Computed values

Q: What does r²SCAN+rVV10 give for the reaction O-H* + ZrCp(NMe2)3 → O-Zr(NMe2)3* + CpH (first ligand exchange) on α-cristobalite SiO2(101) with 4.9 single silanols per nm² (1.63 nm² cell) (remark: this method missed its lab check on barriers; a barrierless path may exist; a higher saddle may lie on the way)?
A: The reaction barrier with respect to the adsorbed initial state is 0.83 eV and the ΔE‡ relative to separated reactants is -0.28 eV.

Q: What does r²SCAN+rVV10 give for the reaction AlCH3(g) + H* → AlH(CH3)* (insertion in a surface bond) at a surface Al atom on hydrogen-covered AlN(0001) (H on 3 of every 4 surface atoms, 1.00 nm² slab cell) (remark: not checked against measurements)?
A: The energy barrier measured from the adsorbed state is 1.44 eV, the apparent activation energy (TS relative to the separated reactants) is -1.88 eV and the reverse activation barrier E_a(rev) is 1.12 eV.

Task: estimate the rev-vdW-DF2//r²SCAN+rVV10 result for the reaction O-H* + InMe3 → O-InMe2* + CH4 (first ligand exchange) on Ge(100)-(2×1) with one OH and one H per dimer, all OH on the same side of the dimer row (surface supercell of 1.28 nm²) (remark: r2SCAN+rVV10 missed its lab check on barriers).
Answer: energy barrier measured from the adsorbed state 0.74 eV, apparent activation energy (TS relative to the separated reactants) -0.15 eV, reverse barrier from the adsorbed products 1.63 eV and energetic span of the reaction path, desorption included (largest rise from any state to a later one) 0.74 eV

Q: What does RPBE//r²SCAN+rVV10 give for the reaction MeOH → OMe* + H* (dissociative adsorption) on clean w-ZnO(101̄0) (surface supercell of 1.34 nm²) (remark: r2SCAN+rVV10 missed its lab check on barriers)?
A: The energy barrier measured from the adsorbed state is 0.56 eV, the apparent activation energy (TS relative to the separated reactants) is -0.13 eV and the reverse activation barrier E_a(rev) is 0.19 eV.